| formula | case | functional | remark | ΔBE_initial(C 1s) vs. C bonded to 3 H and Si in Me3SiNMe2(g), with Φ of the adsorbate-free surface added [eV] |
|---|---|---|---|---|
| 0.25 ML O(hcp)/Ru(0001)-(2×2) | C atom (bonded to 3 H and Si; C-Si 1.86 Å; one of 2 alike) of intact adsorbed SiMe3(NMe2), coverage 0.99 per nm² | r2SCAN ΔSCF on r2SCAN+rVV10 geometries | not checked against measurements | 1.35 |